DFT (r2SCAN) predicts that Ba6Rh5O16 (Cmce) has a cell volume per atom of 15 Å³/atom.